Simulation summary

* T-phase (P42/nmc) HfO2 (100) film with 8 layers of metal ions and vacuum on both sides, Miller indices refer to a 3.6 × 3.6 × 5.2 Å cell, 2×1 supercell, clean surfaces: r2SCAN+rVV10 (remark: not checked against measurements; the film left that phase as it relaxed, and what it became depends on the search) average surface M–O_3c bond length 2.14 Å, average Bader charge on surface O atoms bonded to 3 cations -1.31 e
* vacuum-separated Hf0.5Zr0.5O2 (111) slab containing 8 cation layers and constructed from the monoclinic structure (space group P21/c), Hf and Zr on alternate atomic planes, top and bottom surfaces each with 4 × (2 F in place of one O) per 49 Å² cell: r2SCAN+rVV10 (remark: not checked against measurements) average bond length of 3-fold coordinated O at the surface with the higher vacuum level 2.06 Å, mean QTAIM charge of O coordinated by 3 cations at the surface with the higher vacuum level -1.27 e, average bond length of 4-fold coordinated O at the surface with the higher vacuum level 2.22 Å, mean QTAIM charge of O coordinated by 4 cations at the surface with the higher vacuum level -1.35 e